Computed values

PET-OMat-S (machine-learned potential) predicts that FePt2Ni [P3m1] has a shear modulus (Hill average) of 68.36 GPa, a Young's modulus (Hill average) of 184.8 GPa, an elastic constant C11 of 345.2 GPa, an elastic constant C12 of 158.2 GPa, an elastic constant C13 of 138.2 GPa and an elastic constant C33 of 311.1 GPa. PBE+D3(BJ) predicts that B3GaP4 [P-43m] has a shear modulus (Hill average) of 110.5 GPa, a Young's modulus (Hill average) of 262.0 GPa, an elastic constant C11 of 258.1 GPa, an elastic constant C12 of 79.46 GPa and an elastic constant C44 of 127.3 GPa. PET-OMat-S (machine-learned potential) predicts that Co3Pd [R-3m] has a shear modulus (Hill average) of 88.10 GPa, a Young's modulus (Hill average) of 228.1 GPa, an elastic constant C11 of 334.6 GPa, an elastic constant C12 of 134.3 GPa, an elastic constant C13 of 96.03 GPa and an elastic constant C33 of 341.7 GPa. MACE-MPA-0 (machine-learned potential) gives Mn6IrNiN2 [P4/mmm] a shear modulus (Hill average) of 98.04 GPa, a Young's modulus (Hill average) of 230.3 GPa, an elastic constant C11 of 238.3 GPa, an elastic constant C12 of 62.34 GPa, an elastic constant C13 of 57.45 GPa and an elastic constant C33 of 231.3 GPa. r²SCAN gives AlN (aluminum nitride) a shear modulus (Hill average) of 133.8 GPa, a Young's modulus (Hill average) of 331.7 GPa, an energy relative to the rocksalt structure of -165.5 meV/atom, a Poisson's ratio (Hill average) of 0.239 and a Vickers hardness (empirical estimate) of 20.21 GPa. In experiments on AlN (P63mc), the shear modulus is 131 GPa (ceramic, average over several tests, plate impact tests), the Young's modulus is 330 GPa (hexagonal), the Poisson's ratio is 0.25 (ceramic, hot-pressed) and the Knoop hardness is 1200 kgf/mm² (wurtzite, 300 K). SevenNet-l3i5 (machine-learned potential) predicts that CHfNV [P4/mmm] has a shear modulus (Hill average) of 154.9 GPa, a Young's modulus (Hill average) of 396.8 GPa, an elastic constant C11 of 525.4 GPa, an elastic constant C12 of 246.2 GPa, an elastic constant C13 of 130.6 GPa and an elastic constant C33 of 646.2 GPa. revTPSS predicts that galena (lead sulfide) has a shear modulus (Hill average) of 31.01 GPa, a Young's modulus (Hill average) of 79.20 GPa, an elastic constant C11 of 147.1 GPa, an elastic constant C12 of 15.29 GPa and an elastic constant C44 of 17.71 GPa. As measured, PbS (Fm-3m) has a shear modulus of 31.9 GPa (galena, 298 K, Voigt-Reuss-Hill average), a Young's modulus of 84 GPa (cubic, 293 K, polycrystal average from single-crystal data), a C11 of 127 GPa (galena, single crystal, 298 K), a C12 of 29.8 GPa (cubic) and a C44 of 24.8 GPa (300 K). PET-OMat-S (machine-learned potential) gives AlGa2In3P6 [P31m] a shear modulus (Hill average) of 37.57 GPa, a Young's modulus (Hill average) of 94.89 GPa, an elastic constant C11 of 118.1 GPa, an elastic constant C12 of 46.05 GPa, an elastic constant C13 of 31.51 GPa and an elastic constant C33 of 146.3 GPa.